With DFT (r2SCAN), we obtain for TlCd3Sr4 (I4/mmm) a formation energy of -0.39 eV/atom.